Calculated properties

| formula | case | functional | remark | common logarithm of the forward reaction rate coefficient (per second, from the adsorbed state) at 250 °C |
|---|---|---|---|---|
| amorphous HfO<sub>2</sub> with 6.7 OH/nm² | reaction O-H* + HfCp(NMe2)3 → O-Hf(C5H5)(NMe2)2* + HNMe2 (HfCp(NMe2)3 = (cyclopentadienyl)tris(dimethylamido)hafnium) at a full inhibitor layer of 1,2,4-triazole (bound by triazole + OH* → C2H2N3* + H2O; 4.2 per nm²), in-plane cell area 1.19 nm², pressure of the gas 10 Pa | transition-state theory on optB88-vdW//r2SCAN+rVV10 | not checked against measurements; a surface atom is drawn up, over an unknown barrier; from a constrained structure, not a true saddle; one patch of a glass that a learned potential made; with estimated vibrations | -10.1 |